Calculated properties

TiO (P-6m2, no. 187) | DFT (LDA) (remark: doubtful: it includes the strain energy of another functional's geometry) | energy relative to the C2/m phase: 11.55 meV/atom